PBEsol gives the (001) surface of KNaZnO2 in C2/c (4.4 Å film) a surface energy per unit area of 0.45 J m⁻².
r2SCAN predicts that the (100) surface of LaAu₂GaSn intermetallic in P4/nmm, No. 129 (6.8 Å film) has a surface energy per unit area of 1.01 J m⁻².
LDA gives the (11-20) surface of VMoMnFeAl in R3m, No. 160 (8.1 Å film) (remark: doubtful: it includes the strain energy of another functional's geometry) a surface energy per unit area of 3.00 J m⁻².
HSE06 gives the (100) surface of BaMg₂Ga₆ intermetallic in Immm, No. 71 (8.6 Å film) (remark: doubtful: it includes the strain energy of another functional's geometry) a surface energy per unit area of 0.77 J m⁻².